DFT results

When the CuZn(110)/monolayer ZrS3 junction is calculated with r2SCAN+rVV10, the work per unit area to rigidly separate the interface is 0.612 J/m^2, the interlayer distance is 2.634 Å, the contact work function is 4.803 eV and the vacuum level shift on adding the 2D layer is -0.133 eV. We ran r2SCAN+rVV10 on the RuAl(110)/monolayer PdS2 junction (remark: the sheet didn't stay whole) and found that its work per unit area to rigidly separate the interface is 2.720 J/m^2, its interlayer distance is 2.039 Å, its contact work function is 4.827 eV and its vacuum level shift on adding the 2D layer is 0.564 eV.